Calculated properties

With LDA, we obtain for ZrO2 with the monoclinic P21/c structure, Sr acceptors on 6.25% of the cation sublattice, O-site vacancies (3.12%) providing charge compensation (no applied stress, one SQS realization with cell contents Zr30Sr2O62) (remark: not checked against measurements) a shortest edge of the pseudocubic cell of 5.117 Å, a middle edge of the pseudocubic cell of 5.187 Å and a longest edge of the pseudocubic cell of 5.274 Å.
Calculations on the decomposition of surface-bound AlH(CH3)2F to surface-bound AlH(CH3)F and CH3 on aluminum-terminated Al3Ta(110) with rev-vdW-DF2 (remark: this method missed its lab check) yield an activation barrier from the adsorbed reactant of 0.83 eV.
Calculations on a V_O–H complex near the Si(001)/HfO2 interface (0.3 Å into the amorphous HfO2 from interface 1, the upper (001) face of Si against HfO2) with HISS (remark: one site in one model; a lower structure may be missing; the passivant doesn't stay bonded at the defect; the defect moves or rebonds away from this site; not checked against measurements) yield a binding energy (positive if bound) relative to a free H atom (charge +2 before and after) of 3.99 eV.
Calculations on Zn on Hf's site near the interface of amorphous HfO2 on amorphous InGaZn4O7 (1.0 Å into the amorphous HfO2 from interface 1, at a site bonded to 5 O) with HSE06 (remark: one site in one model) yield a net spin moment (charge state +1) of 1 μB, a length of the Zn atom's shortest bond, to O (charge state +1) of 1.958 Å, an intrinsic atomic orbital (IAO) charge of the Zn atom (charge state +1) of 1.49 e and a largest Hirshfeld spin of one atom, on O (charge state +1) of 0.58 μB.
With ωB97M(2) with measured sublimation enthalpies and rev-vdW-DF2's formation energy of the solid, we obtain for the net deposition reaction MoCl4 (g) + 2 Si2H6 (g) -> MoSi2 (s) + 2 SiCl2 (g) + 6 H2 (g) (remark: the same calculation in ωB97M-V missed its lab check) a reaction enthalpy at 298 K of -2.62 eV.
With PBE0-D3(BJ) on r2SCAN+rVV10 geometries, we obtain for the reaction Si-O + NH3 → Si-NH2 + H-O of one molecule with one Si-O bond in amorphous SiOₓ with x = 1.75 (modelled as Si40O70) (at one 1.63 Å bond picked as typical, with the attacked Si bonded to 3 O and 1 Si, and the leaving O to 2 Si at an angle of 144° to the bond) (remark: not checked against measurements; the glass is a bond-switching model) an energy of the molecule beside the bond before it reacts (relative to the free gas and the empty glass) of -0.50 eV.
With G0W0 from r2SCAN + r2SCAN relaxation energies, we obtain for the point defect As_Al in MgAl2O4 spinel (remark: the host's gap may be too narrow; not converged with the cell's size; not checked against measurements) a transition level above valence band (+2/0) of 4.42 eV and a transition level above valence band (0/-2) of 7.00 eV.
Calculations on a surface Al atom (bonded to 3 O, and to O of the adsorbate; 0.4 Å above the adsorbate-free surface's top heavy atom) beside intact adsorbed AlMe2(OiPr) on clean (0001) face of Al2O3 in the alpha phase (adsorbate coverage of 0.73 per nm²) with HSE06 ΔSCF on r2SCAN+rVV10 geometries (remark: its lab check passed, but had no case like this; its calibration, in a metal, may not carry over; at best metastable, as a reacted form is lower) yield a core-level Al 2p3/2 binding energy (from the vacuum level of the adsorbate-free surface, calibrated to one measured line) of 78.82 eV.
With RPBE + defect scattering theory, we obtain for the point defect Al_Li in cubic Al3Li [Pm-3m] (remark: not checked against measurements) a residual resistivity in the dilute limit of 1.71 μΩ cm per at.%.
With r2SCAN-D4//ωB97X-D3(BJ), we obtain for the unimolecular decomposition of HfI4(g) to HfI3(g) and I(g) (remark: not checked against measurements) a bond dissociation energy at 0 K of 3.70 eV.
With ωB97M-V//ωB97X-D3(BJ), we obtain for the gas-phase electron-impact dissociative ionization CaH + e⁻ → Ca⁺ + H + 2e⁻ (remark: not checked against measurements) a thermochemical threshold energy at 0 K of 7.82 eV.
Calculations on CH3OH* → CH2OH* + H* on Ni(111) with harmonic transition-state theory on RPBE//rev-vdW-DF2 yield a log10 of the forward rate constant in s⁻¹ (200 °C) of 4.5, a log10 of the forward rate constant in s⁻¹ (300 °C) of 5.9, a log10 of the forward rate constant in s⁻¹ (400 °C) of 6.9, a log10 of the backward rate constant in s⁻¹ (300 °C, per site at unit coverages) of 9.5 and a log10 of the reaction probability per collision from the gas (300 °C) of -10.5.
With ωB97M-V/C-PCM//B3LYP-D4, we obtain for the aqueous cleavage of the Ti-N bond of Ti(OH)3-NH2 (a cluster model of the oxidised surface of a nitride of Ti) by H3PO4 (3 further explicit waters, etchant at 1 mol/L, an alternative to the lowest path found, a path on which the metal first binds the new group) (remark: this method missed its lab check; the metal has fewer neighbors than in many solids, so may react far more easily than its film; the metal may hold too few waters; ωB97M-V's barriers on metals are below measured ones) a Gibbs energy barrier at 25 °C (largest rise from the reactants or any minimum reached first) of 49.6 kJ/mol.
With HSE06 on r2SCAN+rVV10 geometries, we obtain for Hf0.5Zr0.5O2:Ti (Pca2₁, Ti on 9.38% of cation sites) (stress-free, one Zr15Hf14Ti3O64 SQS, homogeneous ferroelectric reversal, oxygen shifting across the cation planes via the Pbcm phase) (remark: not checked against measurements) a switching barrier of 162.5 meV per formula unit.
With LDA, we obtain for wz-Al0.83Sc0.17N with a cation-site Lu concentration of 2.08% (zero stress, one Al39Sc8LuN48 SQS supercell, best unconstrained minimum-energy path found for switching 48 f.u.) (remark: not checked against measurements) a switching barrier of 77.8 meV per formula unit.
Calculations on germanium-doped zinc blende AlN, 6.25% of cation sites, with vacancy compensation on 2.08% of cation sites (no applied stress, one SQS realization with cell contents Al44Ge3N48) with r²SCAN (remark: the same calculation in HSE06 missed its lab check) yield a computed band gap (counting any defect levels) of 2.23 eV.